Ba2Mo3ReP4 (space group P42/mcm)
functional: PBE
crystallographic density D<sub>x</sub>: 6.93 g/cm³
energy relative to competing phases: 86 meV per atom
E<sub>coh</sub> per atom: 5.08 eV/atom
density of states at the Fermi level: 0.75 per eV per atom

RbTh4As5 (space group R-3m)
functional: PBE
formation enthalpy: -1.21 eV/atom

In2O3: In2O3 with 3 O and 1 H added, in charge state −1, structure 84f09c
functional: PBEsol
E − E<sub>start</sub>: -0.44 eV

CrBrCl (space group Cm)
functional: r2SCAN+rVV10
energy per unit area required to peel a layer from the bulk: 12.7 meV Å⁻²
exfoliation energy without dispersion correction: 2.1 meV Å⁻²

orthorhombic MoW<sub>2</sub>Se<sub>6</sub> (space group Cmcm)
functional: r2SCAN+rVV10
crystallographic density D<sub>x</sub>: 8.37 g/cm³
energy relative to competing phases: -2 meV per atom
E<sub>coh</sub> per atom: 5.00 eV/atom

orthorhombic ScLaO<sub>3</sub>
functional: r²SCAN
formation enthalpy: -3.83 eV/atom

Os<sub>3</sub>Pd layer on the (0001) face of osmium held at 350 °C and 100 Pa
functional: PBE
minimum energy change for swapping with a second-layer atom: 1.20 eV
OH + H reaction barrier: 0.96 eV
common logarithm of the cleaning duration in seconds: 1.74

ThUSe2 (space group P4/mmm)
functional: r²SCAN
magnetic moment per atom: 0.00 μB/atom

20 nm of Si with 1×10²¹ cm⁻³ P on 1×10¹⁸ cm⁻³ Ga, after 0.003 s at 1250 °C
functional: r2SCAN solubility by mass action in a pair-diffusion simulation
N<sub>active</sub> at the surface: 33.8 10¹⁹ cm⁻³

BiAsO4 (space group P21/c)
functional: r²SCAN
self-trapping energy for holes: 0.52 eV
self-trapped hole (STH) level above E<sub>v</sub>: 1.82 eV

Pt/Ru(0001) surface (T = 250 °C, p = 10000 Pa)
functional: RPBE
minimum energy change for swapping with a second-layer atom: 0.93 eV
O + H activation energy E<sub>a</sub>: 0.73 eV
OH + H reaction barrier: 0.31 eV

tetragonal BaBr<sub>2</sub>·2H<sub>2</sub>O (space group P4/nmm)
functional: r²SCAN
ε<sub>∞</sub> (r2SCAN): 2.82

LaN (space group P3121)
functional: r²SCAN
formation enthalpy: -1.52 eV/atom
expt.: LaN (Fm-3m): formation enthalpy = -72 kcal/mol (298 K)

tetragonal BiTh<sub>2</sub>Sb<sub>3</sub> (space group P-4m2)
functional: r2SCAN+rVV10
crystallographic density D<sub>x</sub>: 9.55 g/cm³
energy relative to competing phases: 0 meV per atom
E<sub>coh</sub> per atom: 4.82 eV/atom
density of states at the Fermi level: 0.31 per eV per atom

HfO2: the (−111) surface of monoclinic HfO2 with 2 F and 2 H added, and 1 O removed, structure 59d949
functional: PBEsol
E − E<sub>start</sub>: -2.82 eV

tetragonal PbPd<sub>2</sub>Tb<sub>2</sub> (space group P4/mbm), (201) facet
functional: RPBE
DFT-RPBE adsorption energy E<sub>ads</sub> of N: -0.20 eV

SiH<sub>3</sub>AsH<sub>2</sub> at a Ge dimer site on Ge(100)
functional: CCSD(T) embedded in MP2
BE of the undissociated molecule: 0.795 eV
ΔE‡ for H migration: 0.519 eV
binding energy for dissociative adsorption: 2.42 eV
E<sub>tot</sub>(intact adsorbate) − E<sub>tot</sub>(dissociated adsorbate): 1.62 eV

orthorhombic CdPb<sub>2</sub>F<sub>6</sub> (space group Immm)
functional: r²SCAN
average volume per atom: 15.8 Å3/atom

tetragonal Os<sub>2</sub>BaB<sub>2</sub> (space group I4/mmm)
functional: r²SCAN
average volume per atom: 18.4 Å3/atom

BAs–BP mixed crystal with 15% BP and Be impurities at a density of 10^19.25 cm⁻³ (growth conditions: 900 °C, anion share 0.15)
functional: HSE06 (33% exact exchange in cubic BN) with charge corrections
acceptor transition level relative to the VBM: 0.0538 eV

tetragonal HfSiAs (space group P4/nmm), (001) facet
functional: r²SCAN
work function: 5.12 eV

B2 PtAl (space group Pm-3m), (221) surface
functional: PBE
surface energy σ: 1.17 J/m²

orthorhombic PbI<sub>2</sub> (space group Pmmn)
functional: DD-RSH-CAM with spin-orbit coupling
calculated smallest vertical gap relative to the band gap E<sub>g</sub>, both from DD-RSH-CAM: 0.09 eV

cubic Ag<sub>2</sub>Pd<sub>3</sub>S (space group P4<sub>1</sub>32)
functional: r²SCAN
formation enthalpy: -0.23 eV/atom

orthorhombic Pd<sub>9</sub>TcCAs (space group Pmmm)
functional: r²SCAN
crystallographic density D<sub>x</sub>: 10.65 g/cm³
E<sub>coh</sub> per atom: 4.48 eV/atom
density of states at the Fermi level: 0.527 per eV per atom

Pt3Ag/Co/Rh(111) at −1% strain
functional: RPBE with the computational hydrogen electrode
overpotential for oxygen electroreduction: 0.467 V
overpotential for H₂ evolution: 0.18 V

delafossite AlAuO<sub>2</sub> (space group R-3m), (01-12) facet
functional: r²SCAN
surface energy σ: 1.01 J/m²

cubic Ca<sub>2</sub>NH (space group Fd-3m)
functional: r2SCAN (on a learned potential's structures, which DFT didn't relax again where its forces were small, with any size correction from that potential's own relaxations)
Ca vacancy migration barrier: 1.45 eV

orthorhombic TaAgLiNaS<sub>4</sub> (space group I222)
functional: HSE06
calculated lowest direct bandgap: 2.70 eV

trigonal GaNi<sub>2</sub>MgGe (space group P3m1), (11-20) facet, no spin
functional: r²SCAN
surface energy σ: 1.18 J/m²

hexagonal TaMgN<sub>2</sub> (space group P6<sub>3</sub>/mmc)
functional: r²SCAN
formation enthalpy: -1.30 eV/atom

monoclinic ZnCu<sub>2</sub>SiO<sub>4</sub> (space group C2/c)
functional: the study of doping limits (r2SCAN, against HSE06's band edges)
p-type doping limit above the VBM: -0.37 eV
n-type doping limit (E<sub>CBM</sub> − E<sub>F</sub>): 1.35 eV